Simulation summary

* (0001) surface of ruthenium carrying 6.0 Cl per nm² on the terrace, etch step *RuO3 + *Cl → RuO3Cl(g) (the Ru is an adatom, and takes Cl from the terrace), lateral cell area of 1.01 nm²: rev-vdW-DF2//r²SCAN+rVV10 (remark: not checked against measurements; the open-shell product is less sure) net reaction energy after product desorption 4.96 eV, E_des (from the most stable adsorbed form found) 4.56 eV
* surface dissociation step Hf(NH2)Cl3* + * → Hf(NH2)Cl2* + Cl* on Hf/N-terminated HfN(100): rev-vdW-DF2 (remark: this method puts whole depositions too far uphill; the program warned about an electronic state) reaction energy relative to isolated adsorbed species, without coadsorbate interactions 0.86 eV